{"compound": "NaCuFe2Se4", "space_group": "Cm", "method": "r²SCAN+rVV10", "maximum on-site magnetic moment [Bohr magnetons]": 3.39, "saturation magnetic polarisation Js [T]": 0.00, "energetic preference for ferromagnetism over the lowest-lying alternative ordering [meV per magnetic atom]": -398}
{"compound": "monoclinic ZnBe₃ReN₅", "space_group": "No. 4", "method": "r²SCAN+rVV10", "calculated density [g/cm3]": 6.09, "formation energy with respect to competing phases [meV atom⁻¹]": 72, "cohesive energy (E_coh) [eV per atom]": 5.16}
{"compound": "cubic IrBe", "space_group": "No. 221", "method": "r2SCAN", "cell volume per atom [Å³ per atom]": 11}
{"compound": "Na4LiSbO5", "space_group": "C2/m", "method": "r2SCAN", "cell volume per atom [Å³ per atom]": 12}
{"compound": "Al2Se3", "space_group": "Cc", "method": "HSEsol", "computed Eg^dir [eV]": 2.97, "calculated density [g/cm3]": 3.96, "lab value": "Al2Se3 (defect wurtzite, P63mc): band gap 3.1 eV (300 K), density 3.91 g/cm³"}
{"compound": "EuSiSe3", "space_group": "P21", "method": "r²SCAN+rVV10", "cell volume per atom [Å³ per atom]": 28}
{"compound": "VCrB2", "space_group": "Amm2", "method": "r2SCAN", "ΔHf [eV per atom]": -0.7}
{"compound": "GdAlWO6", "space_group": "Pna21", "method": "HSE06", "maximum on-site magnetic moment [Bohr magnetons]": 6.89, "saturation magnetic polarisation Js [T]": 0.00, "energetic preference for ferromagnetism over the lowest-lying alternative ordering [meV per magnetic atom]": -1}